Computed values

crystal & space group & theory & surface energy γ [J/m²] \\
\hline
SrMg2N2(10-11) surface & #164 & r2SCAN & 0.84 \\
BaYF5(010) surface & #15 & r2SCAN & 0.45 \\
Mn5Si(11-1) surface & #12 & r2SCAN & 1.76 \\
Lu2AsTe(10-14) surface & #166 & r²SCAN+rVV10 & 0.82 \\